First-principles data

α-quartz SiO2 (space group P3221), Y on Si's site, charge -1
functional: r²SCAN
O Bader charge averaged over 4 atoms located 2.1 Å from the center of the defect: -1.53 e
atoms-in-molecules (AIM) charge of one silicon atom 3.2 Å from the defect's center: 3.21 e
Si Bader charge averaged over 3 atoms located 3.3 Å from the center of the defect: 3.21 e
O Bader charge averaged over 2 atoms located 3.4 Å from the center of the defect: -1.62 e
atoms-in-molecules (AIM) charge of one oxygen atom 3.5 Å from the defect's center: -1.62 e
O Bader charge averaged over 3 atoms located 3.6 Å from the center of the defect: -1.62 e